First-principles data

formula & symmetry & functional & reflectance at a wavelength of 450 nm [%] & reflectance at a wavelength of 550 nm [%] & reflectance at a wavelength of 633 nm [%] & reflectance at a wavelength of 650 nm [%] \\
\hline
NiRhAs & P4/nmm & r2SCAN & 54 & 50 & 54 & 54 \\
YCu$_6$Ga$_6$ & Immm & r2SCAN & 62 & 60 & 60 & 60 \\
ScIrCuIn & F-43m & r2SCAN & 47 & 42 & 46 & 47 \\
La$_2$Pd$_2$Au & P4/mbm & r2SCAN & 40 & 46 & 52 & 54 \\
Nb$_2$RhPt & P4/mmm & r2SCAN & 59 & 64 & 63 & 63 \\
YPt$_9$In$_2$ & P4/mmm & r2SCAN & 63 & 62 & 61 & 61 \\
Zr2NiPtCu2In2 & P-4m2 & r2SCAN & 45 & 43 & 46 & 47 \\
Ba$_2$MgZnBi$_4$ & I-4m2 & r2SCAN+rVV10 & 46 & 36 & 30 & 29 \\
LaHfIr$_2$Zn & I-4m2 & r2SCAN & 50 & 52 & 52 & 51 \\
Ti$_3$Mn$_2$Ag & P4/mmm & r2SCAN & 59 & 60 & 54 & 53 \\
BaScGe & P4/nmm & r2SCAN & 44 & 43 & 41 & 40 \\
Ti3Ni2In3 & P-62m & r2SCAN & 47 & 53 & 55 & 57 \\
Y$_2$PtAl$_3$ & R-3m & r2SCAN & 48 & 57 & 61 & 62 \\
MgPd$_2$Au$_6$ & P4$_2$/mnm & r2SCAN & 49 & 57 & 62 & 63 \\
YPt$_4$In$_6$ & I-42m & r2SCAN & 57 & 55 & 48 & 46 \\
BaAg$_6$P$_2$ & P4/mmm & r2SCAN & 44 & 43 & 41 & 42 \\
Rh5Zn4Sn & P4/mmm & r2SCAN & 51 & 54 & 54 & 54 \\
RbAgHfTeSeS & P2$_1$/m & r2SCAN+rVV10 & 35 & 30 & 27 & 27 \\
RhPd$_2$Al$_2$ & Cmmm & r2SCAN & 45 & 50 & 54 & 55 \\
Nb$_3$Ga$_2$C & P4$_1$32 & r2SCAN & 48 & 55 & 58 & 59 \\
Sc$_4$Co$_3$Pt & R-3m & r2SCAN & 45 & 48 & 51 & 50 \\
IrNb$_4$S$_8$ & P6$_3$/mmc & r2SCAN & 39 & 41 & 37 & 37 \\
Sc2ZrZn5 & I4/mmm & r2SCAN & 49 & 52 & 53 & 53 \\
Y$_2$Mg$_2$Ag & I4/mmm & r2SCAN & 54 & 64 & 62 & 63 \\